Calculated properties

4H-SiC in P6₃mc, gallium-on-silicon substitution (Ga_Si), 4H polytype, Si(h) site, q = -1, no phonon-carrier scattering, defect concentration 1×10²⁰ cm⁻³, directionally averaged | PBEsol (partly with r²SCAN force constants) + T-matrix and Boltzmann transport (remark: the same calculation in r2SCAN missed its lab check on dopants that give free carriers; the defect's scattering is probably a little low; from a small supercell, whose images affect the defect strongly) | lattice contribution to thermal conductivity at 300 K including boundary scattering with Lb = 20 nm: 25.3 W/mK | lattice contribution to thermal conductivity at 300 K including boundary scattering with Lb = 100 nm: 54.9 W/mK | lattice contribution to thermal conductivity at 300 K including boundary scattering with Lb = 1000 nm: 101 W/mK